DFT results

[rVV10] 2H-WSe2 (P63/mmc), Ce substituting for W, 1 in 8: substitutional energy = -0.04 eV
[HSE06+D3(BJ)] Fe2Te (P-3m1), Ru substituting for Fe (Ru_Fe) (10-fold site), 1/16 substitution: substitutional energy = 0.37 eV
[AM05] layered hexagonal MgMoN2, Ge substituting for Mg (Ge_Mg), 1/8 substitution: substitutional energy = 4.16 eV
[r2SCAN+rVV10] Sb2Se2Te (R3m), Cu substituting for Sb (Cu_Sb) (next to 3 Se and 3 Te), 1/14 substitution: substitutional energy = 1.02 eV
[GGA-PBEsol] HfTa2TiSe8, Br substituting for Se (Br_Se) (site 1 of 8) in a sheet, 1/32 substitution: substitutional energy = -0.55 eV
[HSE] CuBS2 (I-42d), Te substituting for B, 1 in 8 (remark: doubtful: it includes the strain energy of another functional's geometry): substitutional energy = 4.47 eV
[r2SCAN+D3(BJ)] GeBiTe3 (P-31m), Se substituting for Te, 1 in 18: substitutional energy = -0.28 eV
[vdW-DF-cx] GaAl3Sb4 (Pm), Si substituting for Ga (Si_Ga), 1/4 substitution (remark: doubtful: it includes the strain energy of another functional's geometry): substitutional energy = 1.36 eV
[GAM] A15 niobium stannide, Ca substituting for Nb (Ca_Nb), 1/24 substitution (remark: doubtful: it includes the strain energy of another functional's geometry): substitutional energy = 2.53 eV
[GGA-PBEsol] Mg8YAg4 (C2/m), Cd substituting for Mg (Cd_Mg) (12-fold site), 1/16 substitution: substitutional energy = -0.17 eV
[r²SCAN] YRh4Ge2 (P42/mnm), Ru substituting for Rh, 1 in 16: substitutional energy = 0.60 eV
[HSE] Ta2WAlC2 (P3m1), Hf substituting for Ta (Hf_Ta) (site 3 of 4), 1/16 substitution (remark: doubtful: it includes the strain energy of another functional's geometry): substitutional energy = -0.74 eV
[r²SCAN] SnBiSe (P3m1), In substituting for Bi (In_Bi) (next to 3 Bi and 3 Se), 1/8 substitution (remark: doubtful: it includes the strain energy of another functional's geometry): substitutional energy = 0.28 eV
[HSE] AcRhH6 (R-3m), Co substituting for Rh (Co_Rh), 1/4 substitution: substitutional energy = 0.98 eV
[GGA-PBEsol] In5GaP4Sb2 (Pm), Al substituting for In (Al_In) (site 1 of 5), 1/10 substitution: substitutional energy = -0.48 eV
[HSE] LaPdCd (P31m), Li substituting for Pd (Li_Pd) (next to 3 Cd and 6 La), 1/9 substitution (remark: doubtful: it includes the strain energy of another functional's geometry): substitutional energy = 2.06 eV
[r²SCAN] SrMgZnGa2 (I-4m2), Ge substituting for Ga (Ge_Ga), 1/10 substitution: substitutional energy = -0.36 eV
[r2SCAN+SOC] gamma-molybdenum monocarbide, Ge substituting for Mo (Ge_Mo), 1/18 substitution: substitutional energy = 5.25 eV
[r²SCAN] Cd3SbClI2 (Pm), Br substituting for I (Br_I) (2-fold site), 1/8 substitution: substitutional energy = -0.36 eV
[HSE] HfTiSb (P4/nmm), Sn substituting for Sb (Sn_Sb), 1/8 substitution (remark: doubtful: it includes the strain energy of another functional's geometry): substitutional energy = 0.51 eV
[PET-OMat-S (machine-learned potential)] FeCo4Ga3 (R-3m), Ni substituting for Co (Ni_Co) (8-fold site), 1/16 substitution: substitutional energy = 0.01 eV
[rVV10] WTiMo2S8 (P3m1), Cr substituting for Mo (Cr_Mo) (site 1 of 2), 1/6 substitution: substitutional energy = 0.86 eV
[r2SCAN-L] delta-tungsten mononitride, Re substituting for W (Re_W), 1/18 substitution (remark: doubtful: it includes the strain energy of another functional's geometry): substitutional energy = 0.58 eV
[GGA-PBEsol] Cd4Zn4S7Se (P3m1), In substituting for Zn (In_Zn) (site 3 of 4), 1/12 substitution: substitutional energy = 1.25 eV
[PET-OMat-S (machine-learned potential)] Bi2Sb2S3Te3, Zr substituting for Bi (Zr_Bi) in a sheet, 1/4 substitution: substitutional energy = -2.41 eV
[r2SCAN+SOC] NiV2S4 (P-1), Ti substituting for vanadium (Ti_V), 1/10 substitution (remark: doubtful: it includes the strain energy of another functional's geometry): substitutional energy = -1.05 eV
[r2SCAN+rVV10] NbVFe2 (P4/mmm), W substituting for vanadium (W_V), 1/8 substitution (remark: doubtful): substitutional energy = 0.70 eV
[GGA-PBEsol] SrCeI4 (C2/c), Lu substituting for Sr (Lu_Sr), 1/4 substitution: substitutional energy = 2.76 eV
[r²SCAN] wolframite-type scandium orthoniobate (P2/c), La substituting for Sc (La_Sc), 1/4 substitution (remark: doubtful): substitutional energy = 0.60 eV
[GGA-PBEsol] Ca5NbN4F2 (Amm2), Bi substituting for Nb (Bi_Nb), 1/4 substitution (remark: doubtful: the cell isn't fully relaxed): substitutional energy = 4.82 eV
[r²SCAN] Zn2Si2PAs3 (C2), Te substituting for P, 1 in 4: substitutional energy = 1.80 eV
[r2SCAN+SOC] Ca2Ni3As4 (P4mm), Ge substituting for As (Ge_As) (5-fold site), 1/16 substitution (remark: doubtful: it includes the strain energy of another functional's geometry): substitutional energy = 0.55 eV